Task: estimate the DFT (r2SCAN) result for C on Si's site next to interstitial O in α-quartz SiO2 (space group P3221) (in its lowest form at each charge) (remark: not checked against measurements).
Answer: defect relaxation volume for q = 0 -5.0 Å3, biaxial strain coefficient of the formation energy, (001) plane, tensile strain positive, charge state q = 0 39 meV/%, strain derivative of the defect formation energy for uniaxial stress along [100] (tensile strain positive), charge state 0, minimum over defect orientations -24 meV/% and strain sensitivity of the defect formation energy under [100] uniaxial tensile stress, signed maximum over orientations (q = 0) 53 meV/%